When monoclinic Fe₂O₅P (space group C2/c) is calculated with r2SCAN+U, the theoretical density is 4.11 g/cm3 and the formation energy ΔE_cp relative to the most competing phases is 2 meV/atom. Experimentally, Fe2O5P (α, Pnma) has a density of 4.039 g/cm³ (single crystal).